We ran r2SCAN meta-GGA on the (110) surface of U2NiC2 in I4/mmm (remark: on (110), next to Ni and U) and found that its energy of H2's fragments side by side in r2SCAN is -0.97 eV. We ran r2SCAN meta-GGA on the (100) surface of Ca8Mg8(NO4)(AsO4)7F8 in C2 and found that its surface energy is 1.05 J/m². When CrHf7O16 in P1 is calculated with MS2, the density is 9.69 g/cm³. We ran r2SCAN meta-GGA on MgNb15C8 in Cm (non-spin-polarized) and found that its density is 7.41 g/cm³, its cohesive energy is 7.13 eV/atom and its states at Fermi level is 0.403 per eV per atom.